First-principles data

Crystal & Case & Theory & Remark & Result \\
\hline
gaseous [Mo(NEtMe)4]2 & - & PBE0-D3(BJ) & - & Mo-N distance (centre to ligand) 1.934 Å; intrinsic atomic orbital charge on the central Mo 1.10 e; Bader charge on the central Mo 1.89 e; distance between the two central atoms 6.967 Å \\
gaseous Mo(NtBu)F⁺ & triplet, cation of: (tert-butylimido)fluoromolybdenum & ωB97X-D3(BJ) & - & Mo-N distance 1.658 Å; Mo-F distance 1.843 Å; F-Mo-N angle 111 degrees \\
gaseous Mo(NtBu)2Me2 & - & PBE0-D3(BJ) & - & Mo-N distance (centre to ligand) 1.726 Å; Mo-C distance (centre to ligand) 2.122 Å; intrinsic atomic orbital charge on the central Mo 1.32 e; Bader charge on the central Mo 2.10 e \\
gaseous [Mo(NMe2)4]2 & - & PBE0-D3(BJ) & - & Mo-N distance (centre to ligand) 1.933 Å; intrinsic atomic orbital charge on the central Mo 1.11 e; Bader charge on the central Mo 1.90 e; distance between the two central atoms 6.680 Å \\
MoOF$_4$ + SiH$_3$N(CH$_3$)$_2$ → MoO(N(CH$_3$)$_2$)F$_3$ + SiH$_3$F (ligand exchange, gas phase) & - & ωB97X-D3(BJ) & - & Mo-N distance (new bond in the first product) 1.87 Å; Mo-N Mayer bond order (new bond in the first product) 1.21; Hirshfeld charge on the Mo in the first product 0.99 e; Si-F distance (new bond in the second product) 1.61 Å; Si-F Mayer bond order (new bond in the second product) 1.06; Hirshfeld charge on the Si in the second product 0.43 e \\
gas-phase reaction MoOCl4 + Si(NH2)(OSiH3)3 → MoO(NH2)Cl3 + SiCl(OSiH3)3 & second reactant: a molecular model of an amino group on oxide; surface modeled: silicon oxynitride & ωB97X-D3(BJ) & - & Mo-N distance (new bond in the first product) 1.90 Å; Mo-N Mayer bond order (new bond in the first product) 1.32; Hirshfeld charge on the Mo in the first product 0.84 e; Si-Cl distance (new bond in the second product) 2.06 Å; Si-Cl Mayer bond order (new bond in the second product) 1.12; Hirshfeld charge on the Si at the reaction site in the second product 0.57 e \\
the gas-phase silylation Mo((CH3)3CN)2(N(CH3)2)2 + SiH4 → Mo((CH3)3CN)2(N(CH3)2)(SiH3) + HN(CH3)2 & - & ωB97X-D3(BJ) & - & Mo-N distance (reacting bond in the first reactant) 1.96 Å; Mo-N Mayer bond order (reacting bond in the first reactant) 0.81; Hirshfeld charge on the Mo in the first reactant 0.76 e; H-Si distance (reacting bond in the second reactant) 1.48 Å; H-Si Mayer bond order (reacting bond in the second reactant) 0.96 \\
gaseous Mo(NCMe)⁻ & sextet, anion of: (acetonitrile)molybdenum & ωB97X-D3(BJ) & a ground state's spin is unsure & Mo-N distance 2.055 Å \\
the gas-phase reaction MoF6 + Si(NH2)4 → Mo(NH2)F5 + SiF(NH2)3 & second reactant: a molecular model of an amino group; surface modeled: silicon nitride & ωB97X-D3(BJ) & - & Mo-N distance (new bond in the first product) 1.91 Å; Mo-N Mayer bond order (new bond in the first product) 1.37; Hirshfeld charge on the Mo in the first product 1.07 e; Si-F distance (new bond in the second product) 1.61 Å; Si-F Mayer bond order (new bond in the second product) 1.09; Hirshfeld charge on the Si in the second product 0.50 e \\
gas-phase reaction MoCl5 + SiH3NHSiH3 → Mo(N(SiH3)2)Cl4 + HCl & second reactant: a molecular model of an imide bridge; surface modeled: silicon nitride & ωB97X-D3(BJ) & - & Mo-N distance (new bond in the first product) 1.82 Å; Mo-N Mayer bond order (new bond in the first product) 1.27; Hirshfeld charge on the Mo in the first product 0.70 e; H-Cl distance (new bond in the second product) 1.28 Å; H-Cl Mayer bond order (new bond in the second product) 0.99 \\
intermediate of the gas-phase ligand exchange Mo(N(CH3)2)4 + SiH2Cl2 → Mo(N(CH3)2)3Cl + SiH2ClN(CH3)2 & singlet state, off-pathway, with both old and new bonds present & ωB97X-D3(BJ) & - & Mo-N distance (bond that the reaction breaks) 2.14 Å; Mo-N Mayer bond order (bond that the reaction breaks) 0.49; Si-Cl distance (bond that the reaction breaks) 2.15 Å; Si-Cl Mayer bond order (bond that the reaction breaks) 0.86; Mo-Cl distance (bond that the reaction forms) 2.73 Å; Mo-Cl Mayer bond order (bond that the reaction forms) 0.41 \\
gaseous Mo(NH2)4 & - & PBE0-D3(BJ) & - & Mo-N distance (centre to ligand) 1.925 Å; intrinsic atomic orbital charge on the central Mo 1.24 e; Bader charge on the central Mo 1.99 e \\